Task: estimate the HSE06 + SOC result for AuRbBr3 in C2/m.
Answer: undoped carriers of each sign (600 K) 3.9e+16 per cm³ and undoped carriers of each sign (900 K) 8.7e+17 per cm³